[DFT (PBEsol)] (001)-oriented Li4O5Se surface (space group C2/c), 15.5-Å-thick slab: surface energy per unit area = 0.63 J m⁻²
[hybrid DFT (HSE06)] Bi4Y3InO12 (space group P1): absorption edge at α = 10 μm⁻¹ = 4.492 eV, reflectance at 589 nm = 14.99 %, refractive index at 589 nm = 2.264, optical extinction coefficient at a wavelength of 589 nm = 0.000, refractive index at 193 nm = 2.436, optical extinction coefficient at a wavelength of 193 nm = 1.353
[optB88-vdW] (10-10)-oriented AgAu2SrZn2 surface (space group P-3m1), 7.7-Å-thick slab: surface energy per unit area = 1.22 J m⁻²
[DFT (r2SCAN)] Ba4Ag2N (space group P21/m), (010) surface, 3.8 Å film (remark: doubtful: the cells may differ in a second way, such as a distortion that only some of them made, so their differences needn't come from the stated change): surface energy per unit area = 0.35 J m⁻²
[hybrid DFT (HSE06)] (100)-oriented SSe2Zn3 surface (space group I-4m2), 7.8-Å-thick slab: calculated bandgap energy = 3.03 eV
[PET-OMat-S (machine-learned potential)] Zn2PBr (space group I-42d), neutral Br vacancy, 32-atom cell, from the pure elements: formation energy = 2.87 eV
[DFT (PBEsol)] Al8Fe4Zr (space group I4/mmm), neutral Zr_Fe center, 26-atom simulation cell, with respect to the elemental phases: formation energy = 2.49 eV
[DFT (PBEsol)] (010)-oriented ordered CdS0.75Se0.25 surface (space group C2/m), 3.9-Å-thick slab: surface energy per unit area = 0.48 J m⁻²
[DFT (PBEsol)] L21 Co2MnSn, Fe_Co center, 1/16 substitution (remark: doubtful: the average over energy may be far from the value at the Fermi level itself, and can even change the other way): spin polarisation in the vicinity of the Fermi level = 45.41 %
[DFT (r2SCAN)] Ag2Au3Pt2 (space group C2/m): volume per atom = 16.7 Å3/atom
[DFT (r2SCAN)] GaNSc2Zr (space group P4/mmm), neutral Vac_Ga center, 40-atom simulation cell, with respect to the elemental phases: formation energy = 3.95 eV
[PET-MAD-S 1.6 (machine-learned potential)] Cu2Ti3 (space group I4/mmm): formation enthalpy = -0.09 eV atom⁻¹
[rev-vdW-DF2] ordered IrI0.5Br2.5 (space group P1): volume per atom = 28.2 Å3/atom
[PET-OMat-S (machine-learned potential)] In5Rh2 (space group C2/m): formation enthalpy = -0.27 eV atom⁻¹
[HISS] spinel MgO4V2, Cr_Mg center, 1/4 substitution (remark: not the ground state): M_tot per cell = 20 Bohr magnetons, highest spin moment of any atom = 3.204 Bohr magnetons
[DFT (PBEsol)] Hf2IrPd (space group Cmcm): lowest optical-branch frequency at the BZ center (negative for an imaginary mode) = 53.05 cm⁻¹
[DFT (PBEsol)] (100)-oriented Cd2MgSe3 surface (space group C2/m), 11.8-Å-thick slab: surface energy per unit area = 0.63 J m⁻²
[DFT (r2SCAN)] AlSn2Zr5 (space group C2/c): unit-cell parameter a = 12.52 Å, length of lattice vector b = 11.23 Å, length of lattice vector c = 5.541 Å
[hybrid DFT (HSE06)] Br5Fr2NbSe (space group I4mm) (remark: doubtful): harmonic mean of the directional hole effective masses = 1.994 m₀
[r2SCAN+rVV10] rock-salt MgSe (space group Fm-3m): absorption edge at α = 10 μm⁻¹ = 4.285 eV, reflectance at 589 nm = 19.43 %, refractive index at 589 nm = 2.577, optical extinction coefficient at a wavelength of 589 nm = 0.000, refractive index at 193 nm = 2.178, optical extinction coefficient at a wavelength of 193 nm = 2.463; vs lab value: refractive index = 2.44 (rock salt, at 589 nm)
[SevenNet-l3i5 (machine-learned potential)] AlSiO3 (space group P-31m): volume per atom = 11.3 Å3/atom
[optB88-vdW] YPd2Zn4 (space group P42/mnm) (remark: doubtful: it includes the strain energy of another functional's geometry): formation enthalpy = -0.53 eV atom⁻¹
[PET-OMAD-S (machine-learned potential)] CdMgSSe (space group Cm) (remark: without LO-TO splitting): highest Γ-point phonon frequency = 325 cm⁻¹
[DFT (PBEsol)] Li3Lu3S5Se (space group Cm): formation enthalpy = -1.85 eV atom⁻¹
[DFT (PBEsol)] (110)-oriented AgIn4 surface (space group I4/m), 9.8-Å-thick slab (remark: doubtful: the cells may differ in a second way, such as a distortion that only some of them made, so their differences needn't come from the stated change): surface energy per unit area = 0.46 J m⁻²
[HISS+SOC] (100)-oriented HgPb2S3 surface (space group C2/m), 12.0-Å-thick slab: conduction band minimum below the vacuum level = 3.47 eV
[r2SCAN+rVV10] (100)-oriented Ir2La2Ni surface (space group Immm), 4.3-Å-thick slab: surface energy per unit area = 1.44 J m⁻²
[DFT (PBEsol)] BeHgS2 (space group Pmn21): speed of sound (shear waves, polycrystal) = 2.307 km s⁻¹, elastic Debye temperature θ_D = 288.8 K
[DFT (r2SCAN)] CoPd3 (space group I4/mmm), Pt_Pd center (site 2 of 2), 1/24 substitution (remark: doubtful: the cells may differ in a second way, such as a distortion that only some of them made, so their differences needn't come from the stated change): unit-cell parameter a = 3.884 Å, length of lattice vector c = 7.560 Å, average distance from the dopant site to its 12 nearest neighbors = 2.717 Å, atomic volume change ΔΩ/Ω_0 = 0.373 %
[hybrid DFT (HSE06)] CCr2Cu (space group Pmmn) (remark: doubtful: the average over energy may be far from the value at the Fermi level itself, and can even change the other way): DOS within ~0.4 eV of E_F = 0.456 states/eV per atom
[DFT (r2SCAN)] (110)-oriented CoPdZn2 surface (space group P4/mmm), 8.2-Å-thick slab: magnetization M = 0.45 μB/atom
[hybrid DFT (HSE06)] AuPd5Sr8 (space group I-4), K_Sr center (next to 1 Au and 2 Pd), 1/16 substitution: DOS within ~0.4 eV of E_F = 0.387 states/eV per atom